Computed values

crystal & symmetry & theory & interband ε2 (3 eV) & interband ε2 (5 eV) \\
\hline
LaPt$_{2}$Zn & Pmmn & r2SCAN & 13 & 6.9 \\
CNb$_{2}$Sb$_{2}$ & R$\bar{3}$m & r2SCAN+rVV10 & 20 & 7.8 \\